Computed values

Q: What does r2SCAN give for AlGa3P3As [No. 8] ((001) in-plane biaxial strain of +3%, no out-of-plane cell relaxation)?
A: The direction-averaged hole mass mh (harmonic mean) is 0.207 m0.